DFT results

## trigonal TlHgInBr₆ (P312)
GGA-PBEsol results
bulk elastic modulus: 18 GPa

## tetragonal MgCdSi₂P₄ (I4̄)
rSCAN results
theoretical widest gap in the density of states around EF: 1.732 eV
theoretical HOMO-LUMO gap: 1.732 eV

## (112̄0)-oriented rhombohedral Y₅N surface (R3̄m), d_slab = 6.9 Å
r2SCAN+SOC results
electronic DOS in a window of about ±0.2 eV centered on the Fermi energy: 1.397 states/eV per atom

## Sc4BiTe2S (Pmmm)
vdW-DF-cx results
remark: doubtful: it includes the strain energy of another functional's geometry
mixing energy relative to Sc₄BiS₃ and Sc₄BiTe₃ in the Pmmm structure: 27.28 meV atom⁻¹

## (010)-oriented double perovskite La₂ZnPtO₆ surface, d_slab = 11.4 Å
r2SCAN meta-GGA results
electron affinity (EA): 4.56 eV

## (110)-oriented orthorhombic Ti₂V₂GaS₈ surface (Imm2), d_slab = 9.7 Å
SevenNet-l3i5 (machine-learned potential) results
surface energy per unit area: 0.24 J/m²

## trigonal MgLaIr₂Ge₂ (P3̄m1)
GGA-PBEsol results
electronic DOS in a window of about ±0.2 eV centered on the Fermi energy: 0.669 states/eV per atom

## (100)-oriented orthorhombic CoNi₃Al₃ surface (Imm2), d_slab = 6.6 Å
r2SCAN+rVV10 results
remark: doubtful: it includes the strain energy of another functional's geometry
surface energy per unit area: 2.27 J/m²

## rhombohedral Sr₂CuO₂Cl (R3̄m), S substituting for Cl, 1 out of 4
GGA-PBEsol results
total spin magnetic moment of the cell: 0.999 μB
largest local spin magnetic moment μ_spin: 0.189 μB

## MgSc4Ag5 (P4/mmm), (101) surface, 9.8 Å film
vdW-DF3-opt2 results
electronic DOS in a window of about ±0.2 eV centered on the Fermi energy: 0.998 states/eV per atom

## tetragonal FeCo₂Pt (P4mm)
GGA-PBEsol results
V/N: 12.0 Å³ per atom

## InGaS2 (I4/mcm)
HSE06 hybrid DFT results
electronic DOS in a window of about ±0.4 eV centered on the Fermi energy: 0.069 states/eV per atom

## triclinic LiBaBiI₅Cl (P1)
HSE06 hybrid DFT results
remark: doubtful: it includes the strain energy of another functional's geometry
mixing energy relative to LiBaBiCl₆ and LiBaBiI₆ in the P312 structure: 4.602 meV atom⁻¹

## Ti4GeN2 (Cmcm), Sn substituting for Ge, 1 in 6
DFT-LDA results
remark: doubtful: it includes the strain energy of another functional's geometry
substitutional energy: 1.47 eV

## La2AuGe, (110) film, about 10 Å thick (on the ordered crystal's own axes)
HSEsol results
theoretical bandgap: 0.00 eV

## tetragonal Ca₂Cu₃ZnGe₄ (P4̄m2), neutral vacancy on the Cu sublattice (4-fold site), 30-atom host supercell
BEEF-vdW results
electronic DOS in a window of about ±0.4 eV centered on the Fermi energy: 0.357 states/eV per atom

## tetragonal LaIrCoP₂ (I4̄m2), As substituting for P, with 25% arsenic
TM results
electronic DOS in a window of about ±0.4 eV centered on the Fermi energy: 0.652 states/eV per atom

## (110)-oriented tetragonal Ta₂Nb₂Ru surface (I4/mmm), d_slab = 9.0 Å
HSE06 hybrid DFT results
remark: doubtful: it includes the strain energy of another functional's geometry
surface energy per unit area: 2.71 J/m²

## orthorhombic Sc₆Ir₅Pt (Cmmm), neutral vacancy on the Sc sublattice (next to 7 Ir, 1 Pt and 6 Sc), 36-atom cell, chemical potentials of the pure elements
PET-MAD-S 1.6 (machine-learned potential) results
energy of formation: 3.94 eV

## (100)-oriented tetragonal Ni₃Si surface (I4/mmm), d_slab = 5.2 Å
GGA-PBEsol results
surface energy per unit area: 2.49 J/m²

## (001)-oriented monoclinic RhPt₈Al₂ surface (C2/m), d_slab = 11.8 Å
GGA-PBEsol results
electronic DOS in a window of about ±0.2 eV centered on the Fermi energy: 0.886 states/eV per atom

## orthorhombic Ti₅Ge (Cmmm)
LDA+SOC results
formation energy from the elements: -0.31 eV/atom

## monoclinic MgZnHf₂N₄ (C2)
r2SCANh results
median optical transition energy: 7.421 eV

## In3Ga5As8 (P1), neutral As vacancy (site 8 of 8), 32-atom cell, from the pure elements
GGA-PBEsol results
energy of formation: 2.54 eV

## (001)-oriented tetragonal Ta₂MoO₆ surface (P4₂/mnm), d_slab = 8.5 Å
r2SCAN+rVV10 results
surface energy per unit area: 2.61 J/m²

## monoclinic ZnHg₃Ge₂Te₈ (C2)
MS0 results
remark: doubtful: it includes the strain energy of another functional's geometry
formation energy from the elements: -0.16 eV/atom

## tetragonal HfZnAl₂ (P4/mmm)
r2SCAN meta-GGA results
cell length a: 4.045 Å
c lattice constant: 3.995 Å

## orthorhombic Mg₃ZnO₄ (Imm2), Ga substituting for Zn, 1 out of 4
GGA-PBEsol results
substitutional energy: 0.60 eV

## Ti3AlO (Cmcm)
GGA-PBEsol results
V/N: 13.5 Å³ per atom

## tetragonal Pd₉CuSn₂ (P4/mmm), Ag substituting for Pd (site 1 of 4), 1 out of 18
r2SCAN meta-GGA results
substitutional energy: -0.01 eV

## In3Al4P2As5 (Cm), neutral P-on-As antisite (site 4 of 5), 42-atom cell, from the pure elements
PET-OMat-S (machine-learned potential) results
energy of formation: -0.17 eV

## WAgCu, film with its surfaces parallel to the (100) planes, t ≈ 11 Å, outermost Ag atoms replaced with Ni
HSE06 hybrid DFT results
electronic DOS in a window of about ±0.2 eV centered on the Fermi energy: 0.401 states/eV per atom